[r²SCAN] lutetium uranium oxide (Lu₆UO₁₂) (space group R3̄): net magnetic moment μ = 0.0 Bohr magnetons per atom
[r²SCAN+rVV10] vanadium telluride (V₃Te₄) (space group C2/m): ΔHf = -0.6 eV atom⁻¹
[r²SCAN] cerium ruthenium arsenide (CeRu₄As₁₂) (space group Im3̄): modulus of rigidity = 89 GPa, E = 220 GPa
[r²SCAN] Ti5NbC5 (space group Cm), spin-orbit: if heavy: logarithmic average phonon frequency ω_log in r2SCAN, including any spin-orbit correction = 44.9 meV, λ⟨ω²⟩ (r2SCAN, with any SOC correction) = 845 meV², thermodynamic critical field Hc at 0 K = 0 mT
[r²SCAN] Ac₃Pt₈Au intermetallic (space group R3m): net magnetic moment μ = 0.0 Bohr magnetons per atom
[r²SCAN] HfZr2N4 (space group Cmcm): computed Kane energy parameter of the lowest vertical band-to-band transition = 0.01 eV
[Boltzmann equation in r²SCAN+rVV10] MgCdSeS (space group P3m1): Wigner coherence term as a fraction of the total lattice thermal conductivity at 300 K (r2SCAN, Boltzmann transport) = 0.71 %, lattice thermal conductivity anisotropy ratio κ_max/κ_min at 300 K (BTE, r2SCAN) = 1.45, minimum over directions of the lattice thermal conductivity κl at 300 K from r2SCAN Boltzmann transport = 6.96 W/m·K, mean ratio of phonon line width to phonon frequency at 300 K (DFT-BTE, r2SCAN) = 1.49 %, isotropically averaged lattice contribution to the thermal conductivity at 300 K (vdW-corrected r2SCAN) = 9 W/m·K
[r²SCAN, from the Fermi surface] MgAlSn intermetallic (space group I4/mmm): average unscreened plasma frequency = 7.19 eV
[HSE06] Mn₃S₄Se₂ (space group Pbca): computed E_gap = 1.8 eV
[r²SCAN's bands fitted to HSE06's (with spin-orbit coupling)] mercury beryllium telluride (Hg₂BeTe₃) (space group Cmc2₁): band gap used in the calculation (HSE06 with spin-orbit coupling) = 0.87 eV
[r²SCAN+rVV10] Au3AsTe4 (space group Pmn21), (010) surface: workfunction = 4.8 eV
[phonons alone in PBEsol, at 300 K] zirconium thallium carbide (Zr₂TlC) (space group P6₃/mmc): electronic mean free path ℓ at T = 300 K = 16.0 nm